Computed values

compound & space group & system & theory & remark & result \\
\hline
Zr₂TiGeO₈ & P1 & neutral O vacancy (V_O) (site 4 of 4), 36-atom cell, chemical potentials of the pure elements & PBEsol & - & energy of formation 5.92 eV \\
Cs₂Sb & Pnma & (100) slab, 16.0 Å thick film & HSE06 & doubtful: it includes the strain energy of another functional's geometry & surface energy per unit area 0.16 J/m² \\
strontium orthostannate & Cmce & Ga replacing Sn (Ga_Sn), on 1 of 4 sublattice sites & HSE06 & - & substitution energy E_sub 1.98 eV \\
Pd₄Cu₅ & I4/mmm & (100) slab, 8.0 Å thick film & SOGGA & - & surface energy per unit area 2.10 J/m² \\
Co4Cu & R-3m & - & MACE-MPA-0 (machine-learned potential) & - & volume 11.1 Å3/atom \\
SrGe₂O₅ & C2/c & In replacing Ge (In_Ge) (6-fold site), on 1 of 8 sublattice sites & HSE06 & - & calculated largest gap near E_F 3.383 eV; calculated energy gap between occupied and unoccupied states 0.232 eV; total spin moment per cell 1 μB; maximum site-projected spin moment 0.323 μB \\
TaV₂W₃ & P4/mmm & Re replacing W (Re_W) (next to 8 V and 6 W), on 1 of 12 sublattice sites & r2SCAN-L & - & D(E) averaged from about 0.4 eV below to about 0.4 eV above E_F 0.780 states/eV per atom \\
U2MoWB8 & Amm2 & - & r2SCAN & doubtful & spin polarization ratio near the Fermi energy 26.16 %; maximum site-projected spin moment 1.730 μB; ΔE_mix vs. Cmmm UMoB₄ and Cmmm UWB₄ -0.649 meV/atom \\
LiLuSTe & P3m1 & (112̄0) slab, 6.1 Å thick film & LDA & - & CBM depth below vacuum 3.57 eV \\
BaCaCdSb₂ & Cmc2₁ & neutral Cd self-interstitial (Cdᵢ), 30-atom cell, chemical potentials of the pure elements & r2SCAN & - & energy of formation 1.23 eV \\
3R-copper aluminum oxide & - & Sb replacing Cu (Sb_Cu), on 1 of 13 sublattice sites & r2SCAN & - & total spin moment per cell 2 μB; maximum site-projected spin moment 0.191 μB \\
Co4W2SiGe3 & Amm2 & - & LDA & - & volume 12.7 Å3/atom \\
Ag₂HgSiSeTe₃ & Cm & (010) slab, 4.4 Å thick film & HSE06 & - & mean nearest-neighbour (NN) spacing 2.519 Å; slab thickness between the outermost nuclei 4.076 Å; minimum interatomic distance 2.302 Å \\
ScPd₆PbGe & P6̄ & - & r2SCAN & - & B_0 134 GPa \\
Ta₄V₂MnCo₅ & Amm2 & - & r2SCAN & - & net spin moment 0.41 Bohr magnetons per atom \\
BaMgPb & P4/nmm & - & PBEsol & - & B_0 31 GPa \\
In2Ga2AlAs5 & I-4m2 & Pb substituting for In, 1 in 6 & PET-MAD-S 1.6 (machine-learned potential) & - & substitution energy E_sub 1.28 eV \\
Zr7C2N5 & P-1 & neutral N vacancy (site 1 of 3), 28-atom cell & r2SCAN & - & average nearest-neighbor outward relaxation at the defect site 0.060 Å; max. displacement of host atoms 0.074 Å \\
PtSi₂ & Pnnm & Sn replacing Pt (Sn_Pt), on 1 of 8 sublattice sites & r2SCAN & - & unit-cell parameter a 5.517 Å; b 6.088 Å; unit-cell edge length c 3.002 Å; average of the 8 shortest interatomic distances from the doping site 2.828 Å; relative change in volume per atom 5.184 % \\
MgHf₂C & R3̄m & - & r2SCAN+SOC & - & D(E) averaged from about 0.2 eV below to about 0.2 eV above E_F 0.444 states/eV per atom; average electron speed at the Fermi level 3.816 10⁵ m/s \\
Co₃Pt₄Cu & P4/mmm & (110) slab, 5.7 Å thick film & HSE06 & doubtful: it includes the strain energy of another functional's geometry & surface energy per unit area 1.83 J/m² \\
Tl₂ZrBr₆ & - & (001)-oriented film, thickness ≈ 12 Å, indices referred to the ordered cell, Cl substituted for the outermost Br & r2SCAN & - & IP 6.87 eV \\
TaWO₄ & Pmn2₁ & - & PBEsol & - & Debye temperature from elastic constants 518.4 K \\
Nb₆NiCu & I4/mmm & (100) slab, 6.9 Å thick film & PBEsol & - & vacuum work function 4.51 eV \\
InB₃N₄ & P3m1 & (112̄0) slab, 4.1 Å thick film & HSE12s & doubtful: this k-mesh is coarse for a metal & CBM depth below vacuum 4.18 eV \\
ordered In₀.₅Ga₀.₅As₀.₃₇₅Sb₀.₆₂₅ & Pmm2 & S replacing Sb (S_Sb) (site 2 of 5), on 1 of 10 sublattice sites & HSE06 & doubtful: it includes the strain energy of another functional's geometry & substitution energy E_sub 0.07 eV \\
CoNi₂Al₂ & - & (001)-oriented film, around 7 Å in thickness, indices relative to the ordered structure's axes & HSE06 & - & D(E) averaged from about 0.2 eV below to about 0.2 eV above E_F 0.400 states/eV per atom \\
antiferroelectric potassium cyanide & - & (001) slab, 10.5 Å thick film & LDA & - & IP 6.31 eV \\
Sr₂InAuN₂ & P4mm & - & rMS-RPBEl & doubtful: it includes the strain energy of another functional's geometry & ΔE_mix vs. P4/nmm SrInN and P4/nmm SrAuN -45.05 meV/atom \\
ordered Zr₀.₅Ti₀.₅PtSi & P4̄m2 & Ga replacing Si (Ga_Si) (site 2 of 2), on 1 of 8 sublattice sites & r2SCAN+rVV10 & doubtful: the moment doesn't fit the electron count, so bands are partly filled on this k-mesh & total spin moment per cell 0.799 μB; maximum site-projected spin moment 0.218 μB \\
Hf2InN & P63/mmc & neutral C interstitial, 32-atom cell & r2SCAN & - & D(E) averaged from about 0.4 eV below to about 0.4 eV above E_F 0.322 states/eV per atom \\
φ-AgIn2 & I4/mcm & Ta substituting for Ag, 1 in 8 & PBEsol & - & substitution energy E_sub 1.46 eV \\